Calculated properties

GeSiO3 (#221), lattice parameters set to GeTiO3 values / mBJ / median optical transition energy E_med 6.346 eV